amorphous In-Ga-Zn oxide (In:Ga:Zn = 2:1:2), O atom (bonded to 1 In, 1 Ga and 1 Zn; to 2 In and 1 Ga without the defect; 2.50 Å from the defect) at interstitial H (charge -1; as a hydroxyl; nearest metals Zn at 2.3 Å, Zn at 2.4 Å, In at 2.4 Å, Zn at 2.5 Å and Ga at 3.3 Å) by r2SCAN (remark: such values missed their lab check; a learned potential made the glass; it may ionize in a larger cell; metals trap two of the electrons, and in HSE06 such forms are almost never as stable as charge +1) => ¹⁷O QCC (C_Q) 4.53 MHz, quadrupolar asymmetry 0.45
a-In-Zn-O (cation ratio In:Zn = 1:2), O atom (bonded to 1 In and 3 Zn; 3.49 Å from the defect) at interstitial H (charge -1; as H on metal; nearest metals Zn at 1.7 Å, Zn at 1.7 Å, Zn at 2.6 Å, Zn at 2.7 Å and Zn at 2.9 Å) by LAK on r²SCAN geometries (remark: such values missed their lab check; a learned potential made the glass; usually not the lowest form at this charge; includes a lasting rearrangement of the glass; the sign means little, as η is near 1) => ¹⁷O QCC (C_Q) -2.59 MHz
amorphous phase of In-Ga-Zn-O with 2:3:1 cation stoichiometry, O atom (bonded to 1 In and 2 Ga; 2.69 Å from the defect) at an O vacancy with one H 3.0 Å away (charge -1; as H on metal; the missing O was bonded to 2 Ga and 1 Zn; the metals nearest to the vacant site are Zn at 1.8 Å, In at 2.0 Å, In at 2.5 Å, Ga at 3.3 Å and Ga at 3.5 Å) by HSE06 on r²SCAN geometries (remark: such values missed their lab check; a learned potential made the glass; metals trap two of the electrons, and in HSE06 such forms are almost never as stable as charge +1; includes a lasting rearrangement of the glass) => ¹⁷O QCC (C_Q) 5.55 MHz
a-Ga-Zn-O (cation ratio Ga:Zn = 5:1), O atom (bonded to 2 Ga and 1 Zn; 3.24 Å from the defect) at interstitial H (charge -1; as H on metal; nearest metals Ga at 1.5 Å, Ga at 2.7 Å, Ga at 2.8 Å, Ga at 3.2 Å and Zn at 3.4 Å) by r2SCAN (remark: such values missed their lab check; a learned potential made the glass; usually not the lowest form at this charge) => ¹⁷O QCC (C_Q) 5.01 MHz, quadrupolar asymmetry 0.67
a-In-Zn-O (cation ratio In:Zn = 1:3), O atom (bonded to 4 Zn; 2.69 Å from the defect) at an O vacancy holding two H (charge 0; as two H on metals; the missing O was bonded to 4 Zn; nearest metals Zn at 1.7 Å, Zn at 2.0 Å, Zn at 2.5 Å, Zn at 3.1 Å and Zn at 3.4 Å) by HSE06 on r²SCAN geometries (remark: such values missed their lab check; a learned potential made the glass; includes a lasting rearrangement of the glass) => ¹⁷O QCC (C_Q) -3.20 MHz
amorphous form of InGaZnO₄, O atom (bonded to 2 In and 1 Ga; 3.09 Å from the defect) at an O vacancy with one H 2.2 Å away (charge -1; as H on metal; the missing O was bonded to 1 In, 1 Ga and 1 Zn; the metals nearest to the vacant site are In at 1.6 Å, Ga at 1.7 Å, Zn at 2.5 Å, Zn at 2.7 Å and Ga at 3.7 Å) by LAK on r²SCAN geometries (remark: such values missed their lab check; a learned potential made the glass; metals trap two of the electrons, and in HSE06 such forms are almost never as stable as charge +1) => ¹⁷O QCC (C_Q) 4.52 MHz
a-In-Ga-O (cation ratio In:Ga = 2:1), O atom (bonded to 3 In at 2.07 to 2.24 Å), defect-free, quenched sample 5 by LAK on r²SCAN geometries (remark: such values missed their lab check; a learned potential made the glass; the sign means little, as η is near 1) => ¹⁷O QCC (C_Q) -4.77 MHz
amorphous In-Zn oxide (In:Zn = 2:1), O atom (bonded to 3 In; to 4 In without the defect; 2.61 Å from the defect) at an O vacancy (charge +2; the missing O was bonded to 2 In and 1 Zn; nearest metals Zn at 1.5 Å, In at 2.1 Å, Zn at 2.7 Å, In at 2.9 Å and Zn at 3.1 Å) by LAK on r²SCAN geometries (remark: such values missed their lab check; a learned potential made the glass) => ¹⁷O QCC (C_Q) 2.13 MHz